Computed values

[RPBE + dilute-defect thermodynamics] cubic Mo3Al (Pm-3n), V_Mo (remark: not checked against measurements): effective formation energy at low temperature (stoichiometric crystal) = 3.02 eV
[rev-vdW-DF2] bare Cu(111), ordered monolayer of the carboxylic acid C12H24O2 (R-COOH → RCOO* + ½ H2, R = undecyl), 5.21 molecules per nm², 2 per cell (remark: this kind of calculation missed its lab check; such tilts were far too large): mean tilt of the tails from the surface normal = 26 degrees
[scalar-relativistic r²SCAN] an isolated pair of neutral Cu and I atoms, lowest electronic state found, the interaction energy over the bare nuclei's repulsion (remark: not checked against measurements): screening function (1.3 Å apart) = 0.00219, screening function (1.4 Å apart) = 0.00144, screening function (1.5 Å apart) = 0.000904, screening function (1.6 Å apart) = 0.000519, screening function (1.8 Å apart) = 4.17e-05, screening function (2 Å apart) = -0.000197
[r²SCAN+rVV10] monoclinic (P21/c) ZrO2 with Ce on 12.5% of the cation sites, clamped to the polar phase's (111) plane at +2% biaxial strain, in its own lowest orientation, one quasi-random Zr28Ce4O64 cell (remark: not checked against measurements): mean static permittivity (at fixed strain) = 23.6, static permittivity normal to the film (at fixed strain, with its long axis at about 55° to the film's normal, its twofold axis at about 55° to the film's normal and the normal within its obtuse angle) = 24.4, mean optical permittivity = 5.29, lowest principal static permittivity (at fixed strain) = 21.0, middle principal static permittivity (at fixed strain) = 24.2, highest principal static permittivity (at fixed strain) = 25.5